DFT results

BaFCl in P4/nmm, on the lattice of PbFCl
functional: vdW-DF2
wavenumber of the lowest-lying optical phonon at the Brillouin zone centre (negative if imaginary): 79.73 cm⁻¹